compound; symmetry; theory; density of states within about 0.2 eV of the Fermi energy [states/eV per atom]
Co2HfSi2 (cobalt hafnium silicide); I4/mmm; SCAN; 0.406